Task: estimate the HSE06 result for trigonal Ca1 F6 In1 V1 (space group P312, #149) ([0001] axis strained uniaxially by -0.75%).
Answer: calculated energy gap 3.44 eV